First-principles data

When TaZrC2 (#166) is calculated with PET-OMat-S (machine-learned potential), the lowest Γ-point phonon frequency excluding acoustic modes (imaginary reported as negative) is 142.6 cm^-1.

We ran r2SCAN meta-GGA on In2PAs (P-4m2) (+6.75% shear strain between [001] and [100]) and found that its lowest Γ-point phonon frequency excluding acoustic modes (imaginary reported as negative) is 60.83 cm^-1.

When ordered AuBr0.5Cl0.5 (#109) is calculated with r2SCAN+D3(BJ)-ATM, the lowest Γ-point phonon frequency excluding acoustic modes (imaginary reported as negative) is 27.59 cm^-1, the orientationally averaged electronic relative permittivity εr,∞ is 5.072 and the long-wavelength refractive index n∞ averaged over polarisation directions is 2.252.

We ran DFT (PBE) on ordered InP0.5Sb0.5 (#115) and found that its lowest Γ-point phonon frequency excluding acoustic modes (imaginary reported as negative) is 48.00 cm^-1.

When BeZnO2 (#156) (-1.5% axial strain along [1-100] at fixed cross-section) is calculated with DFT (PBE), the lowest Γ-point phonon frequency excluding acoustic modes (imaginary reported as negative) is 175.4 cm^-1 and the orientationally averaged electronic relative permittivity εr,∞ is 3.855.

We ran r2SCAN+rVV10 on GaAlPBi (#25) and found that its lowest Γ-point phonon frequency excluding acoustic modes (imaginary reported as negative) is 51.49 cm^-1.

We ran DFT (PBE) on ordered Cd0.5Zn0.5Te (#156) (uniaxial strain ε = -1% along [11-20]) and found that its lowest Γ-point phonon frequency excluding acoustic modes (imaginary reported as negative) is 30.76 cm^-1.

We ran SevenNet-0 (machine-learned potential) on LiBiTe2 (#166) and found that its lowest Γ-point phonon frequency excluding acoustic modes (imaginary reported as negative) is 54.25 cm^-1.

When NiAl2 (#164) is calculated with r2SCAN meta-GGA, the lowest Γ-point phonon frequency excluding acoustic modes (imaginary reported as negative) is 176.6 cm^-1.

When CdZn3SeTe3 (#25) is calculated with Stillinger-Weber (force field), the lowest Γ-point phonon frequency excluding acoustic modes (imaginary reported as negative) is 60.82 cm^-1.

We ran r2SCAN+rVV10 on YPb2TaO6 (#38) and found that its lowest Γ-point phonon frequency excluding acoustic modes (imaginary reported as negative) is 46.88 cm^-1.

When W2Mo2S5Se3 (#156) (biaxially strained by +3.6% in the (0001) plane) is calculated with r2SCAN+D3(BJ), the lowest Γ-point phonon frequency excluding acoustic modes (imaginary reported as negative) is 17.12 cm^-1.

We ran PET-OMat-S (machine-learned potential) on L21 VFe2Al and found that its lowest Γ-point phonon frequency excluding acoustic modes (imaginary reported as negative) is 236.8 cm^-1.

We ran PET-MAD-S 1.6 (machine-learned potential) on Sn3N4 (#159) and found that its lowest Γ-point phonon frequency excluding acoustic modes (imaginary reported as negative) is 66.47 cm^-1.

We ran DFT (PBE) on B2 CoSi (biaxially strained by +2.4% in the (111) plane) and found that its lowest Γ-point phonon frequency excluding acoustic modes (imaginary reported as negative) is 209.5 cm^-1.

When CoZrSi2 (Pmn21) is calculated with MACE-MPA-0 (machine-learned potential), the lowest Γ-point phonon frequency excluding acoustic modes (imaginary reported as negative) is 39.70 cm^-1.